{"formula": "anti-CdI2-type dititanium monoxide", "case": "P at the O position (PO), 1 in 9", "xc": "r²SCAN", "density of electronic states g(E) within roughly 0.4 eV on either side of the Fermi level [states/eV per atom]": 0.416}
{"formula": "cobalt aluminum silicide (Co2AlSi2)", "sg": "No. 164", "case": "Be at the Si position (BeSi), 25% Be", "xc": "rSCAN", "density of electronic states g(E) within roughly 0.4 eV on either side of the Fermi level [states/eV per atom]": 0.581}
{"formula": "intermetallic La3Pd", "sg": "No. 63", "case": "neutral vacant Pd site (VPd), 24-atom cell", "xc": "optB88-vdW", "density of electronic states g(E) within roughly 0.4 eV on either side of the Fermi level [states/eV per atom]": 1.323}
{"formula": "yttrium niobium carbide (Y2Nb2C3)", "sg": "No. 2", "xc": "GGA-PBEsol", "density of electronic states g(E) within roughly 0.4 eV on either side of the Fermi level [states/eV per atom]": 0.481}
{"formula": "CaPdSn", "sg": "P31m", "case": "Cu substituting for Pd (next to 6 Ca and 3 Sn), 1 in 9", "xc": "r2SCAN+rVV10", "density of electronic states g(E) within roughly 0.4 eV on either side of the Fermi level [states/eV per atom]": 0.460}
{"formula": "intermetallic Ta3Co", "sg": "No. 223", "case": "Au at the Co position (AuCo), 1 in 8", "xc": "PBEsol+SOC", "density of electronic states g(E) within roughly 0.4 eV on either side of the Fermi level [states/eV per atom]": 0.854}
{"formula": "intermetallic Nb3Mo", "sg": "No. 123", "case": "neutral vacant Nb site (VNb) (next to 4 Mo and 4 Nb), 32-atom cell", "xc": "r²SCAN", "density of electronic states g(E) within roughly 0.4 eV on either side of the Fermi level [states/eV per atom]": 1.027}
{"formula": "iridium germanide (IrGe2)", "sg": "No. 12", "case": "neutral vacant Ge site (VGe) (site 3 of 3), 36-atom cell", "xc": "SCAN+rVV10", "density of electronic states g(E) within roughly 0.4 eV on either side of the Fermi level [states/eV per atom]": 0.389}
{"formula": "titanium molybdenum boride (TiMoB4)", "sg": "No. 191", "xc": "GGA-PBEsol", "density of electronic states g(E) within roughly 0.4 eV on either side of the Fermi level [states/eV per atom]": 0.344}
{"formula": "MoSi2-type Ti2Pd", "sg": "No. 139", "case": "Rh at the Ti position (RhTi), 1 in 18", "xc": "r²SCAN", "density of electronic states g(E) within roughly 0.4 eV on either side of the Fermi level [states/eV per atom]": 0.801}
{"formula": "intermetallic Mg3Pt3Zn2", "sg": "No. 193", "case": "Al at the Zn position (AlZn), 1 in 8", "xc": "GGA-PBEsol", "density of electronic states g(E) within roughly 0.4 eV on either side of the Fermi level [states/eV per atom]": 0.374}
{"formula": "La4Sn3", "sg": "I-43d", "case": "Ca substituting for La, 12.5% Ca", "xc": "GGA-PBEsol", "density of electronic states g(E) within roughly 0.4 eV on either side of the Fermi level [states/eV per atom]": 0.752}